DFT results

r2SCAN+rVV10 with HSE06 band edges gives half-Heusler DyNiSb (100)/tetragonal BiOBr (001) (remark: 4f levels left out) a valence band offset E_v(DyNiSb) − E_v(BiOBr) of 3.13 eV and a conduction band offset E_c(DyNiSb) − E_c(BiOBr) of 0.770 eV. r2SCAN+rVV10 with HSE06 band edges predicts that cubic CuBr (110)/tetragonal CuInSe2 (110) has a valence band offset E_v(CuBr) − E_v(CuInSe2) of -0.230 eV and a conduction band offset E_c(CuBr) − E_c(CuInSe2) of 1.22 eV. r2SCAN+rVV10 with HSE06 band edges predicts that rhombohedral Bi2Te3 (0001)/tetragonal Bi2O2Te (103) has a valence band offset E_v(Bi2Te3) − E_v(Bi2O2Te) of -0.677 eV and a conduction band offset E_c(Bi2Te3) − E_c(Bi2O2Te) of -0.617 eV. r2SCAN+rVV10 with HSE06 band edges predicts that hexagonal CdSe (11-20)/trigonal La2O3 (0001) has a valence band offset E_v(CdSe) − E_v(La2O3) of 1.14 eV and a conduction band offset E_c(CdSe) − E_c(La2O3) of -2.68 eV. r2SCAN+rVV10 with HSE06 band edges predicts that F-43m ZnS(110) on Ibam SiSe2(110) has a valence band offset E_v(ZnS) − E_v(SiSe2) of -0.0171 eV and a conduction band offset E_c(ZnS) − E_c(SiSe2) of 0.730 eV. r2SCAN+rVV10 with HSE06 band edges predicts that InSe (0001) (P63/mmc)/PbFCl-type NdOCl (001) (remark: 4f levels left out) has a valence band offset E_v(InSe) − E_v(NdOCl) of 2.30 eV and a conduction band offset E_c(InSe) − E_c(NdOCl) of -2.51 eV. r2SCAN+rVV10 with HSE06 band edges predicts that cubic GeTe (110)/tetragonal CuGaTe2 (110) has a valence band offset E_v(GeTe) − E_v(CuGaTe2) of 0.388 eV and a conduction band offset E_c(GeTe) − E_c(CuGaTe2) of -0.530 eV. r2SCAN+rVV10 with HSE06 band edges predicts that monoclinic LaNbO4 (22-1)/cubic AlAs (111)A has a valence band offset E_v(LaNbO4) − E_v(AlAs) of -3.06 eV and a conduction band offset E_c(LaNbO4) − E_c(AlAs) of 0.223 eV.